Computed values

At the r2SCAN level, a sheet of TiS2 shows an EA of 5.77 eV.

According to r2SCAN, an atomically thin sheet of Hf1 Se1 Te1 (+3.6% in-plane biaxial strain) has an EA of 4.89 eV.

According to HSE06, an atomically thin sheet of Br6 Cr1 Fe1 has an EA of 5.07 eV.

According to PBE, an atomically thin sheet of Sb1 Sc1 Se2 Te1 (+1% in-plane biaxial strain) (remark: doubtful) has an EA of 4.99 eV.

At the PBEsol+SOC level, a sheet of Sc2SeTe2 (remark: doubtful) shows an EA of 4.78 eV.

At the PBE level, an atomically thin sheet of Cl1 P1 Sn1 Zn1 (remark: doubtful) shows an EA of 4.30 eV.

According to HSE06@PBE, an atomically thin sheet of In1 Sb1 Se1 Te2 (remark: doubtful) has an EA of 4.11 eV.

According to PBEsol+D3(BJ), a sheet of GaTe has an EA of 3.57 eV.

At the PBEsol level, an atomically thin sheet of Ge1 Se1 (+3% in-plane biaxial strain) shows an EA of 3.64 eV.

At the MS2 level, an atomically thin sheet of S8 Sn1 Ti2 Zr1 (+2% in-plane biaxial strain) shows an EA of 5.77 eV.

At the rev-vdW-DF2 level, an atomically thin sheet of ordered W0.5Mo0.5S2 (+1% in-plane biaxial strain) shows an EA of 4.21 eV.

At the HSEsol level, an atomically thin sheet of ordered PbTe0.75Se0.25 (remark: doubtful) shows an EA of 3.41 eV.

At the PBE level, a sheet of LiCuBr2 (+0.5% uniaxial strain in its plane, at right angles to a shortest lattice vector) (remark: doubtful: the reference from which the result counts may be unsound) shows an EA of 3.16 eV.

At the PBEsol level, an atomically thin sheet of ordered GeS0.5Se0.5 (uniaxially strained in-plane by +1%, normal to a shortest lattice vector) shows an EA of 3.42 eV.

At the PBEsol level, an atomically thin sheet of ordered Mo0.25W0.75Se2 (+3% in-plane biaxial strain) shows an EA of 4.02 eV.

According to PBE+D3(BJ), a sheet of GaSe has an EA of 3.81 eV.

At the HSE06@PBE level, an atomically thin sheet of O1 Sn1 (uniaxially strained in-plane by +1%, normal to a shortest lattice vector) shows an EA of 2.72 eV.

According to WC, an atomically thin sheet of Mo1 Se1 Te3 W1 (remark: doubtful) has an EA of 3.79 eV.

At the SCAN level, a sheet of InGaSeTe (-1.2% biaxial strain in its plane) (remark: doubtful) shows an EA of 4.24 eV.

At the LDA level, an atomically thin sheet of Bi2 Te4 Zn1 (+3.6% in-plane biaxial strain) shows an EA of 4.85 eV.

According to PBE, an atomically thin sheet of Mo1 S2 (+1.5% in-plane biaxial strain) has an EA of 4.49 eV.

At the HSE06 level, an atomically thin sheet of ordered Bi2S1.5Se1.5 shows an EA of 5.13 eV.

According to PBEsol+D3(BJ), an atomically thin sheet of Ga1 In1 S1 Se1 (uniaxially strained in-plane by +4.8%, normal to a shortest lattice vector) (remark: doubtful) has an EA of 4.92 eV.

According to PBE+D3(BJ), an atomically thin sheet of B1 N1 has an EA of 1.21 eV.